Computed values

We ran r²SCAN on GeSe4Sr2 (Pnma) and found that its E_form is -1.49 eV/atom.
When KAgO (I4/mmm) is calculated with r2SCAN+rVV10, the E_form is -0.89 eV/atom.
When C3Hf4N2Sc (R-3m) is calculated with r²SCAN, the E_form is -1.52 eV/atom.
We ran r²SCAN on Al2O5Sn (Cmcm) and found that its E_form is -2.67 eV/atom.
When CaGa4Pt6 (P-6m2) is calculated with r²SCAN, the E_form is -0.81 eV/atom.
When GePd4Sb (Pnma) is calculated with r2SCAN+rVV10, the E_form is -0.48 eV/atom.
We ran r2SCAN+U on Cr4O32P8RuSn3 (Cm) and found that its E_form is -2.21 eV/atom.
When B2 AlSc is calculated with r²SCAN, the E_form is -0.47 eV/atom.
When Tl2HfBr6 (thallium hafnium bromide) (R-3) is calculated with r2SCAN+rVV10, the E_form is -1.36 eV/atom.
When CsHgLuTe3 (Cmcm) is calculated with r2SCAN+rVV10, the E_form is -1.12 eV/atom.
We ran r²SCAN on La2Pd6As (Fm-3m) and found that its E_form is -0.81 eV/atom.
When Ag16Al7Ga8Te32Y (I-4) is calculated with HSEsol, the E_form is -0.44 eV/atom.
We ran r2SCAN+rVV10 on Hg2Sr (P6/mmm) and found that its E_form is -0.57 eV/atom.
When Ga5Pt3Sr2 (Ibam) is calculated with r²SCAN, the E_form is -0.86 eV/atom.
When CuZn2InSe4 (I-42m) is calculated with HSE06+D3, the E_form is -0.68 eV/atom.
When ScVO3 (Pnma) is calculated with r²SCAN, the E_form is -3.21 eV/atom.
We ran r²SCAN on CTaTi (P3m1) and found that its E_form is -0.69 eV/atom.
We ran r²SCAN on CLi3O7PZn (P21) and found that its E_form is -2.16 eV/atom.
We ran r²SCAN on Ag26CrF27 (Fm-3m) and found that its E_form is -1.24 eV/atom.
We ran r2SCANh on Ir6LaO36Y17 (P1) and found that its E_form is -3.07 eV/atom.
When AlGeY (Cmcm) is calculated with r²SCAN, the E_form is -0.72 eV/atom.
We ran r2SCAN+U on AsBiNiO5 (P21/c) and found that its E_form is -1.45 eV/atom.
We ran r²SCAN on V2Os3Al (P-3m1) and found that its E_form is -0.49 eV/atom.
When SrZnNi(PO4)2 (P-1) is calculated with r2SCAN+U, the E_form is -2.51 eV/atom.